Q: What does rev-vdW-DF2 give for solid V(C11H21Si2)2 (C11H21Si2 has SMILES C[Si](C)(C)c1cc[c-]([Si](C)(C)C)c1) (molecular crystal, space group C2/c, 2 formula units per primitive cell) (remark: this method missed its lab check on differences between like compounds; probably too high, as the crystal has no thermal expansion or disorder)?
A: The subl. entropy (298 K, 1 bar) is 257 J/(mol K).

Q: What does rev-vdW-DF2 give for solid Fe(C10H14O2)(CO)3 (C10H14O2 has SMILES CCCC(=O)OC1=CC=CCC1) (molecular solid crystallizing in P21/c, primitive cell containing 4 formula units) (remark: this method missed its lab check on differences between like compounds; probably too high, as the crystal has no thermal expansion or disorder)?
A: The subl. entropy (298 K, 1 bar) is 230 J/(mol K).

Q: What does rev-vdW-DF2 give for solid Hf(C8H16NO)4 (C8H16NO has SMILES CC(C)N=C([O-])C(C)(C)C) (molecular crystal, space group Cc, 2 formula units per primitive cell, hypothetical packing copied from the Zr analogue) (remark: this method missed its lab check on differences between like compounds; probably too high, as the crystal has no thermal expansion or disorder)?
A: The subl. entropy (298 K, 1 bar) is 251 J/(mol K).

Task: estimate the rev-vdW-DF2 result for solid Fe(C8H7F3NOS)2(OtBu) (C8H7F3NOS has SMILES Cc1nc(C=C([O-])C(F)(F)F)sc1C) (molecular solid crystallizing in P1̄, primitive cell containing 2 formula units) (remark: this method missed its lab check on differences between like compounds; probably too high, as the crystal has no thermal expansion or disorder; a very soft mode may overstate the entropy and pressure).
Answer: subl. entropy (298 K, 1 bar) 295 J/(mol K)